DFT results

crystal  method  d_min(Al–Rh), adsorbate Al to surface Rh [Å]  nearest-neighbor distance from adsorbate Al to surface Al [Å]  d_min(N–Al), adsorbate N to surface Al [Å]  maximum Al–N bond distance in the adsorbate [Å]  maximum C–N bond distance in the adsorbate [Å]
Al(N(CH3)2)3 adsorbed on Al/Rh-terminated RhAl(110)  rev-vdW-DF2  2.45  2.95  2.05  2.01  1.49